When AuPdV2 (space group P4/mmm) is calculated with HSEsol, the mean density of states in a window of roughly ±0.2 eV centred on EF is 0.664 states/eV per atom, the mean magnitude of the group velocity on the Fermi surface is 3.929 10⁵ m/s, the Voigt–Reuss–Hill shear modulus is 108.5 GPa, the E_VRH is 281.1 GPa, the C11 is 312.6 GPa and the C12 is 231.1 GPa.
When RuFe3Zn4 (space group P4/mmm) (on the lattice of RuFe3Al4) is calculated with HSE06 (remark: doubtful: the cell isn't fully relaxed), the mean density of states in a window of roughly ±0.2 eV centred on EF is 0.370 states/eV per atom, the spin polarisation near the Fermi level is -28.10 % and the highest spin moment of any atom is 3.265 μ_B.
We ran LDA on Ni5Sc (space group P6/mmm) (remark: doubtful: the smearing may have much effect on the result) and found that its mean density of states in a window of roughly ±0.2 eV centred on EF is 1.242 states/eV per atom and its highest spin moment of any atom is 0.000 μ_B.
We ran HSE06 on CuRuP (space group F-43m) and found that its mean density of states in a window of roughly ±0.2 eV centred on EF is 0.378 states/eV per atom and its mean magnitude of the group velocity on the Fermi surface is 7.916 10⁵ m/s.
When RuScSrBaO6 (space group F-43m) is calculated with AM05 (remark: not the ground state), the mean density of states in a window of roughly ±0.2 eV centred on EF is 0.373 states/eV per atom, the spin polarisation near the Fermi level is 27.60 % and the highest spin moment of any atom is 1.443 μ_B.
We ran GGA-PBEsol on Cr2Ti (space group Fd-3m) (remark: doubtful: the k-mesh, or the interpolation on it, may be too coarse) and found that its mean density of states in a window of roughly ±0.2 eV centred on EF is 0.550 states/eV per atom.
We ran LDA on ZrCo3B2 (space group P6/mmm) and found that its mean density of states in a window of roughly ±0.2 eV centred on EF is 0.554 states/eV per atom.
When GaCoGe (space group P4/nmm) (+2.4% biaxial strain in the (001) plane) is calculated with GGA-PBEsol, the mean density of states in a window of roughly ±0.2 eV centred on EF is 0.425 states/eV per atom, the spin polarisation near the Fermi level is 7.28 %, the highest spin moment of any atom is 0.571 μ_B, the magnetocrystalline anisotropy energy (MAE, easy axis positive) is 0.026 meV/atom, the magnetocrystalline anisotropy energy per unit volume (positive values favor an easy axis) is 0.291 MJ/m³ and the orbital magnetic moment μL of the most magnetic species is 0.032 μ_B.
We ran LDA on Pt2NiSi3 (space group R3m) (-2% biaxial strain in the (11-20) plane) and found that its mean density of states in a window of roughly ±0.2 eV centred on EF is 0.408 states/eV per atom.
When InZr4Li (space group Cmmm) is calculated with HSE06, the mean density of states in a window of roughly ±0.2 eV centred on EF is 0.593 states/eV per atom.
When L10 AgAu (space group P4/mmm) is calculated with LDA, the mean density of states in a window of roughly ±0.2 eV centred on EF is 0.293 states/eV per atom and the mean magnitude of the group velocity on the Fermi surface is 12.02 10⁵ m/s.
When Cr2ThGe2 (space group I4/mmm) (at 7.5 GPa) is calculated with optB86b-vdW, the mean density of states in a window of roughly ±0.2 eV centred on EF is 0.806 states/eV per atom and the highest spin moment of any atom is 2.217 μ_B.